With PBEsol, we obtain for La$_2$MgCa (space group P4/mmm) an elastic stiffness constant C$_{13}$ of 24.10 GPa, an elastic stiffness constant C$_{33}$ of 27.22 GPa, an elastic stiffness constant C$_{44}$ of 28.35 GPa, a VRH Poisson's ratio of 0.268, a v$_L$ (polycrystal) of 3.350 km/s and a shear sound speed (polycrystalline) of 1.886 km/s.